Crystal & Symmetry & System & Method & Remark & Result \\
\hline
MgGa2SnN4 & I-42m & In substituting for Sn, 1 in 4 & TM & doubtful: it includes the strain energy of another functional's geometry & ΔE_sub 1.81 eV \\
Fe7Co2Al3 & Immm & - & GGA-PBEsol & - & spin polarisation in the vicinity of the Fermi level -51.00 %; arithmetic mean of the Voigt and Reuss shear moduli 71.70 GPa; Young's modulus E in the Hill approximation 191.8 GPa; highest zone-center phonon frequency of the computed cell 384.9 cm^-1; largest local magnetic moment (spin contribution) 2.422 μB; excess enthalpy over a mechanical mixture of Fm-3m Fe3Al and Fm-3m Co3Al 29.83 meV per atom \\
Ga6Se5S & P3m1 & neutral vacant Ga site (site 6 of 6), cell size N_atoms = 36 & LDA & doubtful & net spin magnetic moment per cell 0.001 μB; largest local magnetic moment (spin contribution) 0.000 μB \\
(110)-oriented Cu2SnS2Se surface & Cmc21 & 11.6 Å thick & HLE17 & - & electron affinity (EA) 6.04 eV \\
ScZrNi2 & Fm-3m & (110) surface, 11.1 Å film & r²SCAN & - & specific surface energy 1.46 J/m2 \\
Zr5Sb3As & P63/mcm & Bi substituting for Sb, 1 in 12 & r²SCAN & - & cell parameter a 8.651 Å; cell parameter along the c axis 5.947 Å; avg. dopant–NN distance (13 neighbors) 3.250 Å; ΔV_atom/V_atom 0.455 % \\
AlSiCN & P3m1 & Sn-for-Si substitution, 1 out of 18 & MACE-MPA-0+D3(BJ) (machine-learned potential) & - & ΔE_sub 3.51 eV \\
Bi2CuO4 & P4/ncc & Se substituting for O, 1 in 16 & LDA & not the ground state & calculated highest occupied to lowest unoccupied eigenvalue gap 0.000 eV \\
Au6In2Sn & C2/m & - & HISS & - & calculated band-gap energy 0.00 eV \\
SrGe2I6 & C2/m & free-standing 2D crystal, 1L nanosheet & rev-vdW-DF2 & - & IP 6.35 eV \\
TiPt6Ga & P4/mmm & - & mBEEF & - & density of states N(E) averaged over approximately EF ± 0.4 eV 0.459 states/eV per atom \\
Hf4Ru7Ge6 & Im-3m & neutral Ru-on-Hf antisite, relative to the pure elements, supercell of 34 atoms & GGA-PBEsol & - & E_form 3.63 eV \\
ordered PdNiGe0.5Si0.5 & P4mm & - & r2SCAN+rVV10 & - & density of states N(E) averaged over approximately EF ± 0.4 eV 0.190 states/eV per atom \\
ordered Si0.5Ge0.5 & P-4m2 & neutral vacant Ge site (next to 2 Ge and 2 Si), cell size N_atoms = 64 & r²SCAN & doubtful: the moment doesn't fit the electron count, so bands are partly filled on this k-mesh & net spin magnetic moment per cell 0.750 μB; largest local magnetic moment (spin contribution) 0.136 μB \\
(110)-oriented CaIrO3-type MgGeO3 surface & - & 8.1 Å thick & r²SCAN & - & electron affinity (EA) 3.78 eV \\
WP2 & Cmc21 & Au substituting for W, 8.33% Au & r²SCAN & doubtful: the average over energy may be far from the value at the Fermi level itself, and can even change the other way & density of states N(E) averaged over approximately EF ± 0.4 eV 0.210 states/eV per atom \\
(10-11)-oriented NiCu2 surface & P-3m1 & 10.2 Å thick & HSE & doubtful: it includes the strain energy of another functional's geometry & specific surface energy 1.52 J/m2 \\
Cd3Hg3S2Se4 & P1 & - & r²SCAN & doubtful: the gap is so narrow that the bands may be inverted & orientationally averaged effective hole mass (harmonic average) 0.091 m_e \\
Hg3ZnTe4 & Pc & - & r²SCAN & - & enthalpy of formation -0.28 eV per atom \\
Zr6MnS2 & P31m & neutral Mn-on-S antisite, 27-atom cell & HISS & doubtful & net spin magnetic moment per cell 10.89 μB \\
ordered InTe0.5S0.5 & - & F-for-S substitution in a sheet, 1 out of 9 & r²SCAN & doubtful & work function Φ 4.57 eV \\
ordered CdSe0.75Te0.25 & P3m1 & P-for-Se substitution (site 1 of 6), 1 out of 18 & r²SCAN & - & cell parameter a 4.394 Å; cell parameter along the c axis 28.90 Å; avg. dopant–NN distance (4 neighbors) 2.516 Å; ΔV_atom/V_atom -0.600 % \\
(11-20)-oriented CaPdAgZn surface & R3m & 6.6 Å thick & HSE & - & calculated band-gap energy 0.00 eV \\
MgCdZn2Se4 & I-42m & P substituting for Se, 1 in 16 & HSE & - & calculated widest gap in the density of states around EF 2.078 eV; calculated highest occupied to lowest unoccupied eigenvalue gap 0.000 eV \\
CdP2 & P1 & - & HSE & - & cell parameter a 7.531 Å; unit cell dimension b 7.530 Å; cell parameter along the c axis 9.935 Å \\
Sr9In3O2 & P-3m1 & - & HSE & - & density of states N(E) averaged over approximately EF ± 0.4 eV 0.692 states/eV per atom \\
(11-20)-oriented MgYAlGe2 surface & P3m1 & 8.5 Å thick & HSE & - & calculated band-gap energy 0.44 eV \\
La2PdGa10 & I4/mmm & - & HSE & - & calculated band-gap energy 0.00 eV \\
(100)-oriented TaAu5 surface & C2/m & 17.9 Å thick & MACE-MPA-0 (machine-learned potential) & - & specific surface energy 0.78 J/m2 \\
ordered In0.2Al0.2Ga0.6P0.6As0.4 & Cm & - & GFN1-xTB (tight binding) & - & excess enthalpy over a mechanical mixture of Imm2 InAl4P3As2 and Imm2 InGa4P3As2 -19.62 meV per atom \\
(010)-oriented CoPdNi3 surface & Cm & 3.8 Å thick & r²SCAN & - & magnetization M 1.00 μ_B/atom \\
Nb3Pd2 & I4/mmm & neutral vacant Pd site, cell size N_atoms = 25 & GGA-PBEsol & - & density of states N(E) averaged over approximately EF ± 0.4 eV 0.794 states/eV per atom \\